When Ti2SrCa2O7 (space group I4/mmm) (fixed Ca2SrHf2O7 cell) is calculated with BEEF-vdW, the computed minimum direct band gap is 1.962 eV.
We ran DFT (r2SCAN) on BaPb3O4 (space group I4mm) (+1.5% uniaxial strain along [100], other dimensions held) (remark: without LO-TO splitting) and found that its highest optical phonon frequency at Γ is 463 cm-1.
We ran LAK on Cr2SiMoC4 (space group P3m1) (fixed Ti2SiMoC4 cell) and found that its magnetic moment is 0.71 μ_B/atom.
We ran N12 on ZnHgBe2Te4 (space group Pmm2) and found that its average volume per atom is 26.5 Å3/atom.
We ran r²SCANh on CaSr2BN3 (space group P4/mmm) and found that its computed minimum direct band gap is 1.794 eV.
When Pt4Ni6LiAu (space group I4/mmm) is calculated with PBEsol+DMFT, the max. long-lived d moment (PM state) is 0.342 μB, the largest instantaneous d-shell magnetic moment is 1.065 μB and the QP mass enhancement is 1.875.
When Na2HgSiS2Se2 (space group Fmm2) is calculated with DD-PBE0, the computed bandgap is 2.02 eV.
When CsCl-type barium telluride (at a pressure of 3 GPa) is calculated with DFT (r2SCAN), the mean κ_lat (T = 300 K) is 3.458 W m⁻¹ K⁻¹ and the direction-averaged lattice contribution to the thermal conductivity at 300 K with every element isotopically pure is 3.506 W m⁻¹ K⁻¹.
When YScO3 (phase not stated) is measured, the band gap is 5.8 eV (film, co-sputtered on Ge). We ran DFT (PBEsol) on YScO3 (yttrium scandate) (space group R3c) and found that its computed bandgap is 4.57 eV.
We ran DFT (PBEsol) on Ag2La2Ba2SeS5 (space group Cm) (fixed Sr2La2Ag2SeS5 cell) (remark: doubtful) and found that its ε∞ (isotropic average) is 7.437 and its long-wavelength refractive index n∞ averaged over polarisation directions is 2.727.
We ran r²SCAN+D3(BJ)-ATM on Sc2N (space group P6_3mc) (+1.2% equibiaxial strain in (11-20)) and found that its DOS near EF (about ±0.2 eV) is 0.715 states/eV per atom, its strain-induced change in total energy is 3.298 meV atom⁻¹ and its mean in-plane stress (negative in compression) is 2.745 GPa.
We ran PET-OMat-S (machine-learned potential) on ZrNbCN (space group Pmm2) and found that its lowest zone-center optical phonon frequency (negative if imaginary) is 148.2 cm-1.